First-principles data

TiAl₂ (space group Cmmm, orthorhombic), interstitial H (Hᵢ) by DFT (r2SCAN) → H binding energy (one added atom) -0.17 eV, effective volume of one added hydrogen atom 1.7 Å³, net cell magnetic moment change ΔM for one added H atom 0.00 μ_B
LuBO3 (space group Pnma) by hybrid DFT (HSE06) → calculated minimum direct band gap 6.61 eV, calculated band gap including spin-orbit coupling 6.60 eV
ZrRh₂SnSb₂ (space group P-4m2, tetragonal) by r2SCAN+rVV10 → density 8.67 g cm⁻³, energy relative to competing phases 69 meV/atom, cohesive energy per atom 5.18 eV per atom, DOS at E_F 0.23 per eV per atom
LiYTe₂ (space group P-3m1, trigonal) by DFT (r2SCAN) → average volume per atom 28.9 Å³/atom
Hf₃SiO₈ (space group P-43m, cubic) by DFT (r2SCAN) → magnetic moment 0.00 μB/atom
BiSc₂SbO₈ (space group P2, monoclinic) by r2SCAN+rVV10 → magnetic moment 0.00 μB/atom
Li₁₄MnN₅ (space group Cmmm, orthorhombic) by DFT (r2SCAN) → density 1.68 g cm⁻³, energy relative to competing phases 54 meV/atom, cohesive energy per atom 2.90 eV per atom
NaMn₄CoBi₄ (space group C2/m, monoclinic) by DFT (r2SCAN) → bulk modulus 41 GPa
Ga2AlN3 (space group Cmc21), C on N's site by r2SCAN+rVV10, against HSE06's band edges → distance of the deepest charge transition level from the closer band edge 1.34 eV, depth of the donor charge transition level from the CBM 3.52 eV, acceptor ionization energy ΔE_A from the valence band edge 1.34 eV, classical carrier capture barrier ΔE_b 1.99 eV, acceptor PL peak energy 2.15 eV
Pt₂Ti₅N₄ (space group P-3m1, trigonal) by DFT-LDA → density 9.66 g cm⁻³, energy relative to competing phases 71 meV/atom, DOS at E_F 0.58 per eV per atom
AlIrTa₂O₈ (space group P-42₁m, tetragonal) by hybrid DFT (HSE06) → formation energy -2.50 eV per atom
KGa2RuO6 (space group Cmcm), (001) surface by r2SCAN+rVV10 (remark: may be polar) → surface energy per unit area 0.86 J m⁻²
NaNbMo₃Se₆S₂ (space group P6₃/mmc, hexagonal) by r2SCAN+rVV10 → magnetic moment 0.00 μB/atom
Cu₂AuZn₃ (010) (space group Immm, orthorhombic) by DFT (r2SCAN) → WF 4.58 eV
KSc₉Mg₉B₃₀ (space group P31m, trigonal) by r2SCAN+rVV10 → formation energy -0.54 eV per atom
TiOs₃Al₂ (space group P-3m1, trigonal) by DFT (r2SCAN) → formation energy -0.60 eV per atom
FeScSi₂O₇ (space group C2, monoclinic) by r2SCAN+U → modulus of rigidity 77 GPa, E 202 GPa
chalcopyrite MgSnP₂ by r2SCANh → average volume per atom 24.9 Å³/atom
(H₃O)₈NiSn₃(Cl₂)Cl₂₂·32H₂O (space group P1, triclinic) by r2SCAN+rVV10 (remark: the magnetic order is undecided) → magnetic moment 0.01 μB/atom
LuGe (space group Cmcm), (010) surface by DFT (r2SCAN) → E_ad (intact H₂, r2SCAN) -0.20 eV
Cs₈Zr₃Ti₁₂TaAsO₃₅ (space group P1, triclinic) by DFT (r2SCAN) → density 4.18 g cm⁻³, energy relative to competing phases 25 meV/atom, cohesive energy per atom 6.20 eV per atom
Na₂B₇C₂N₄H₃ (space group Pm, monoclinic), Be incorporated on the B sublattice (Be_B) by the study of a defect (r2SCAN, against HSE06's band edges) → formation energy of the dopant with the Fermi level at midgap 1.53 eV
inverse Heusler Fe₂NiGa by DFT (r2SCAN) → bulk modulus 178 GPa
Ra₂ZnTeO₆ (space group Fm-3m, cubic) by DD-r2SCANH with spin-orbit coupling → calculated band-gap energy 3.10 eV
HfNbO₄ (space group I4₁md, tetragonal) by DFT (r2SCAN) → average volume per atom 12.3 Å³/atom
MnAl12 (space group Im-3) by DFT (r2SCAN) → modulus of rigidity 66 GPa, E 156 GPa
Hf₉Ta₇N₂₄ (1-31) (space group P-1, triclinic) by DFT (r2SCAN) → surface energy per unit area 1.23 J m⁻²
LiMnP₃O₉ (space group P2₁2₁2₁, orthorhombic) by r2SCAN+U → average volume per atom 11.5 Å³/atom
NaSnP (10-12) (space group P6₃mc, hexagonal) by DFT (r2SCAN) (remark: may be polar) → surface energy per unit area 0.65 J m⁻²
RuSn₂H₆ (space group Fm-3m, cubic) by r2SCAN+rVV10 → average volume per atom 10.7 Å³/atom
IrTa₇Nb₇ReO₄₀ (001) (space group Cm, monoclinic) by DFT (r2SCAN) (remark: may be polar) → surface energy per unit area 0.93 J m⁻²
Ba2CoSbO6 (space group Amm2) by r2SCAN+U (remark: the crystal is unstable) → ΔE for O₂ release 1.34 eV per molecule